First-principles data

Co2P (Fm-3m) / PBE / density 7.21 g/cm³ / energy above competing phases -113 meV/atom / cohesive energy 5.08 eV/atom / states at Fermi level 0.50 per eV per atom; vs expt.: Co2P (Pnma): density 7.55 g/cm³ (theoretical density)